Computed values

| formula | space group | functional | remark | formation energy [eV/atom] |
|---|---|---|---|---|
| orthorhombic Ti$_3$Ni$_3$In$_2$Ga | Amm2, #38 | r2SCAN | - | -0.4 |
| orthorhombic LiHfNO | Pmmn, #59 | HSE06 | doubtful: it includes the strain energy of another functional's geometry | -2.2 |
| tetragonal Sc$_3$CoNiZn | I4/mmm, #139 | N12 | - | -0.4 |
| monoclinic Ca$_2$AgInS$_4$ | Cm, #8 | PET-OMAD-S (machine-learned potential) | - | -1.2 |
| rhombohedral MgGe$_2$ | R-3m, #166 | HSE06 | - | 0.0 |
| hexagonal niobium monoselenide | P-6m2, #187 | RPA@r2SCAN | - | -0.7 |
| monoclinic Y$_4$Te$_3$Se$_3$S | C2, #5 | TM | - | -1.7 |
| monoclinic RhClIBr | C2, #5 | r2SCAN+D3(BJ)-ATM | - | -0.8 |
| rhombohedral Pb$_3$Sn$_2$Se$_5$ | R-3m, #166 | MACE-MPA-0 (machine-learned potential) | - | -0.5 |
| Ba4Sr2Te3S3 | Cm | HSE06 | - | -2.1 |
| rhombohedral Hf$_2$IrNi$_3$ | R-3m, #166 | SOGGA11 | - | -0.6 |
| LaNiC2 | Amm2 | HSE06 | doubtful: it includes the strain energy of another functional's geometry | -0.3 |